Computed values

| formula | method | remark | E_diss at 0 K [eV] |
|---|---|---|---|
| gas-phase dissociation SiMe3(OtBu)⁺ → SiMe3 + OtBu⁺ (rearranged) | ωB97M-V//ωB97X-D3(BJ) | not checked against measurements | 1.96 |